| Formula | System | Method | Remark | Dissociation energy at 0 K [eV] |
|---|---|---|---|---|
| gas-phase dissociation BCl2(OiPr)⁺ → BCl2⁺ + OiPr | - | ωB97M-V//ωB97X-D3(BJ) | not checked against measurements | 2.79 |
| gas-phase dissociation ZrF4(thf)⁻ → ZrF3(thf)⁻ + F | thf: tetrahydrofuran | ωB97M-V//ωB97X-D3(BJ) | not checked against measurements; the ion is at best metastable; a dipole-bound anion wouldn't show in this basis | 6.25 |
| TaCl4(O2CH)⁻(g) → TaCl4⁻(g) + O2CH(g) | - | ωB97M-V//ωB97X-D3(BJ) | not checked against measurements; a ground state's spin is unsure | 4.92 |
| gas-phase dissociation TiCpF⁺ → TiCp⁺ + F | - | ωB97M-V//ωB97X-D3(BJ) | not checked against measurements | 5.74 |
| dissociation of Si2H6⁻ into Si2H5⁻ and H in the gas phase | - | ωB97M-V//ωB97X-D3(BJ) | not checked against measurements; the ion is at best metastable | 1.35 |
| gas-phase dissociation Zn(CH2tBu)Cl⁺ → Zn(CH2tBu) + Cl⁺ | - | ωB97M-V//ωB97X-D3(BJ) | not checked against measurements | 8.42 |
| gas-phase dissociation Co(EtCp)H⁺ (rearranged) → Co(EtCp) + H⁺ | - | ωB97M-V//ωB97X-D3(BJ) | not checked against measurements | 9.27 |
| removal of one neutral oxygen atom from WO2I⁺ in vacuum to leave WOI⁺ | - | ωB97M-V//ωB97X-D3(BJ) | not checked against measurements | 5.98 |
| gas-phase reaction RuH2(CO)⁻ → RuH(CO) + H⁻ | - | ωB97M-V//ωB97X-D3(BJ) | not checked against measurements | 3.10 |
| gas-phase dissociation ZrCl4(thf)⁺ → ZrCl4 + THF⁺ | thf: tetrahydrofuran | ωB97M-V//ωB97X-D3(BJ) | not checked against measurements | 0.55 |
| MoCl5(NH2)⁻(g) → MoCl5⁻(g) + NH2(g) | - | ωB97M-V//ωB97X-D3(BJ) | not checked against measurements; far from the other functionals | 1.49 |
| gas-phase dissociation CoCp(NH3)⁺ → Co(NH3) + Cp⁺ | - | ωB97M-V//ωB97X-D3(BJ) | not checked against measurements; a ground state's spin is unsure | 6.04 |